Calculated properties

one Y atom on free-standing monolayer 1H-MoTe2 with one Mo vacancy by rev-vdW-DF2 on r2SCAN+rVV10 geometries (remark: not checked against measurements; leaving the opening costs more) => through-plane migration barrier across the sheet from the deepest site 4.53 eV
Ta adatom on free-standing O-doped 1H-MoTe2 monolayer (one upper-face Te replaced by O) by r2SCAN+rVV10 (remark: not checked against measurements; the top is a crossing of two electronic states; the path crosses beside the opening) => through-plane migration barrier across the sheet from the deepest site 4.72 eV
one Ta atom on free-standing monolayer 1T-SnS2 with two S vacancies, one in each face and as close as they can be by HSE06+rVV10 on r2SCAN+rVV10 geometries (remark: not checked against measurements; a lower state that displaces an atom of the sheet isn't counted) => through-plane migration barrier across the sheet from the deepest site 1.33 eV
Hf single atom on defective free-standing 1H-MoSe2 monolayer with a seven-atom vacancy (1 Mo + its 6 Se neighbours) by RPBE on r2SCAN+rVV10 geometries (remark: not checked against measurements; the empty opening is metastable; leaving the opening costs more) => through-plane migration barrier across the sheet from the deepest site 0.44 eV